- LaKO2 (space group R-3m, no. 166), partner: Al(001), face: (1 0 7): r2SCAN with HSE06's edges n-type Schottky barrier height with Al(001) (r2SCAN with HSE06 band edges) 4.17 eV, hole injection barrier EF − E_VBM at the junction with Al(001) (r2SCAN, HSE06-corrected band edges) 1.07 eV